* CsMgBi (P4/nmm), temperature: 300, doping: 20: r2SCAN complexity factor with 10²⁰ electrons per cm³ at 300 K 1.7, ratio of the best axis's peak power factor with electrons at 300 K to the worst axis's at that doping 3.2, complexity factor with 10²⁰ holes per cm³ at 300 K 1.2, ratio of the best axis's peak power factor with holes at 300 K to the worst axis's at that doping 11.8
* Cu2ZnTiS4 (I-4), temperature: 300, doping: 20: r2SCAN complexity factor with 10²⁰ electrons per cm³ at 300 K 1.0, ratio of the best axis's peak power factor with electrons at 300 K to the worst axis's at that doping 2.2, complexity factor with 10²⁰ holes per cm³ at 300 K 3.9, ratio of the best axis's peak power factor with holes at 300 K to the worst axis's at that doping 1.1
* AgBiSe2 (silver bismuth diselenide) (P-3m1), temperature: 300, doping: 20: r2SCAN complexity factor with 10²⁰ electrons per cm³ at 300 K 2.2, ratio of the best axis's peak power factor with electrons at 300 K to the worst axis's at that doping 1.2, complexity factor with 10²⁰ holes per cm³ at 300 K 11.1, ratio of the best axis's peak power factor with holes at 300 K to the worst axis's at that doping 1.0